First-principles data

Compound & Symmetry & Functional & Result \\
\hline
Cu$_{2}$ZnGa$_{2}$Se$_{5}$ & C2 & HSE06 & net moment 0.00 μB/atom \\
Rb$_{2}$Ti$_{3}$O$_{7}$ & C2/m & r²SCAN & static permittivity 23.4 \\
Hf3Mo3BeAs2 & P-62m & r²SCAN & spin polarisation of the current, negative for the minority spin 5 %; lowest plasma frequency of any direction 2.09 eV; highest plasma frequency of any direction 2.91 eV; resistivity times mean free path 17.8 10⁻¹⁶ Ω m²; resistivity times mean free path, along the best axis 12.0 10⁻¹⁶ Ω m²; resistivity times mean free path, along the worst axis 23.6 10⁻¹⁶ Ω m² \\
2H-LiNbSe$_{2}$ & - & HSE06 & theoretical band gap 1.01 eV \\
OsAsP & Pmn21 & vdW-DF3-opt2 & density 10.25 g/cm³; energy above competing phases 4 meV/atom \\
BaSrAs$_{2}$ & P6$_{3}$/mmc & r²SCAN+rVV10 & density 4.65 g/cm³; energy above competing phases 13 meV/atom; cohesive energy 3.86 eV/atom \\
PtCuBe$_{4}$ & R3m & linear response in PBEsol & electron-phonon coupling λ 0.62 \\
LuZnGa$_{3}$ & I-4m2 & r²SCAN & highest vibration at Γ, without the longitudinal shift 278 cm⁻¹; lowest optical vibration -34 cm⁻¹ \\